Simulation summary

SevenNet-0 (machine-learned potential) predicts that CaPbPt3O8 (space group R3m) has an E_form of -1.07 eV per atom. optB88-vdW predicts that ReSSe (space group P-6m2) has an E_form of -0.26 eV per atom. DFT (PBEsol) gives Fe6Al2C (space group P4/mmm) an E_form of -0.22 eV per atom. revPBE gives LaYCr2O6 (space group R3) (remark: doubtful: it includes the strain energy of another functional's geometry) an E_form of -2.59 eV per atom. PET-OMat-S (machine-learned potential) gives Nb3Pt2Al7 (space group Fmmm) an E_form of -0.37 eV per atom. DFT (PBE) gives Pd3Ag3Sn2 (space group Pm) (remark: doubtful: it includes the strain energy of another functional's geometry) an E_form of 0.00 eV per atom. DFT (r2SCAN) gives Fe2PtPd (space group Pmm2) (FM ordering) (remark: doubtful: it includes the strain energy of another functional's geometry) an E_form of -0.20 eV per atom. PET-OMat-S (machine-learned potential) gives PdSn (space group R-3m) an E_form of -0.36 eV per atom. In experiments on AuZn (Pm-3m), the formation enthalpy is -46.1 kJ/mol (298 K). WC predicts that B2 AuZn (space group Pm-3m) has an E_form of -0.22 eV per atom. PBE+D3 gives ordered Mg0.75Zn0.25S (space group Cmmm) an E_form of -1.30 eV per atom. SevenNet-l3i5 (machine-learned potential) gives Y2ScAlN4 (space group I4/mmm) an E_form of -1.39 eV per atom. PET-OMAD-S (machine-learned potential) predicts that ordered AlP0.5As0.5 (space group Cm) has an E_form of -0.50 eV per atom. rev-vdW-DF2 gives GaGe2SbS5 (space group P3m1) an E_form of -0.42 eV per atom. DFT (PBE) gives PtSnNb2Se8 (space group P3m1) (remark: doubtful: it includes the strain energy of another functional's geometry) an E_form of -0.54 eV per atom. DFT (PBE) predicts that PbGa2O4 (space group Cc) (remark: doubtful: it includes the strain energy of another functional's geometry) has an E_form of -1.62 eV per atom. DFT (r2SCAN) gives SnGeSi2O8 (space group C2) an E_form of -2.32 eV per atom. DFT (r2SCAN) gives Ba2SnPbO6 (space group P4/mmm) an E_form of -2.21 eV per atom. rSCAN gives NaLaTi2O6 (space group Amm2) (remark: doubtful) an E_form of -3.39 eV per atom. DFT (r2SCAN) predicts that ZrMoC2 (space group P4/mmm) has an E_form of -0.45 eV per atom. PET-OMat-S (machine-learned potential) gives Na2BaNCl (space group P4/mmm) an E_form of -0.78 eV per atom. DFT (r2SCAN) gives TiMoSi (space group F-43m) an E_form of 0.33 eV per atom. DFT (PBE) predicts that Al2MnCo (space group P4/mmm) has an E_form of -0.45 eV per atom. r2SCAN+rVV10 predicts that TiPI (space group P3m1) has an E_form of -0.84 eV per atom. PET-OMat-S (machine-learned potential) gives Co2NBr (space group P3m1) an E_form of 0.16 eV per atom. SevenNet-0 (machine-learned potential) gives Cs3Bi (space group Fm-3m) an E_form of -0.26 eV per atom. DFT (PBEsol) predicts that ordered W0.5Mo0.5N (space group P6_3/mmc) has an E_form of -0.58 eV per atom. DFT (LDA) predicts that TlGa2P3 (space group I-4m2) has an E_form of -0.17 eV per atom. SevenNet-0+D3(BJ) (machine-learned potential) predicts that ordered AlAs0.5Sb0.5 (space group Pmm2) has an E_form of -0.25 eV per atom. PET-OMAD-S (machine-learned potential) gives TiW6 (space group Fmmm) an E_form of -0.01 eV per atom. PBE+D3 gives In2SeS (space group P-6m2) (remark: doubtful: it includes the strain energy of another functional's geometry) an E_form of -0.56 eV per atom. DFT (r2SCAN) gives TaSi3C4 (space group P3m1) an E_form of -0.21 eV per atom. PET-OMat-S (machine-learned potential) gives Al3As2Sb (space group P3m1) an E_form of -0.34 eV per atom.